Calculated properties

When CdAu (Pm-3m, no. 221) (in the unit cell of AuZn) is calculated with DFT (PBEsol), the B0 is 293 GPa.